Simulation summary

We ran r²SCAN+rVV10 on Y2InSe in Cmcm and found that its color coordinate L* is 70, its colour parameter a* is -3, its CIELAB b* is 9 and its chroma in the CIE L*a*b* colour space is 10.

We ran DFT-r2SCAN on Ti4NbIr5 in P4/mmm and found that its color coordinate L* is 79, its colour parameter a* is -1, its CIELAB b* is -1 and its chroma in the CIE L*a*b* colour space is 2.

We ran DFT-r2SCAN on Ca2Au2In in P4/mbm and found that its color coordinate L* is 81, its colour parameter a* is 2, its CIELAB b* is 4 and its chroma in the CIE L*a*b* colour space is 4.

We ran DFT-r2SCAN on Ag2SnSe2 in R-3m and found that its color coordinate L* is 73, its colour parameter a* is 0.00, its CIELAB b* is -4 and its chroma in the CIE L*a*b* colour space is 4.

We ran DFT-r2SCAN on Ca2PtAu3Ge4 in P-4m2 and found that its color coordinate L* is 77, its colour parameter a* is 6, its CIELAB b* is 10 and its chroma in the CIE L*a*b* colour space is 12.

When MgPd2Sn2 in Pmmn is calculated with DFT-r2SCAN, the color coordinate L* is 83, the colour parameter a* is -2, the CIELAB b* is 11 and the chroma in the CIE L*a*b* colour space is 11.

When Sc4Ge2O in I4/mmm is calculated with DFT-r2SCAN, the color coordinate L* is 73, the colour parameter a* is -3, the CIELAB b* is 4 and the chroma in the CIE L*a*b* colour space is 5.

We ran DFT-r2SCAN on Ca2IrPt3Si4 in P-4m2 and found that its color coordinate L* is 79, its colour parameter a* is 0.00, its CIELAB b* is 3 and its chroma in the CIE L*a*b* colour space is 3.

We ran DFT-r2SCAN on FeNiPd6 in P4/mmm and found that its color coordinate L* is 86, its colour parameter a* is 2, its CIELAB b* is 4 and its chroma in the CIE L*a*b* colour space is 4.

When Zr2RuIn in P2/m is calculated with DFT-r2SCAN, the color coordinate L* is 79, the colour parameter a* is 1, the CIELAB b* is 3 and the chroma in the CIE L*a*b* colour space is 4.

We ran DFT-r2SCAN on Zr6ON2 in Pnnm and found that its color coordinate L* is 73, its colour parameter a* is 1, its CIELAB b* is 2 and its chroma in the CIE L*a*b* colour space is 2.

When Y5TiP6 in C2/m is calculated with DFT-r2SCAN, the color coordinate L* is 69, the colour parameter a* is 1, the CIELAB b* is 1 and the chroma in the CIE L*a*b* colour space is 1.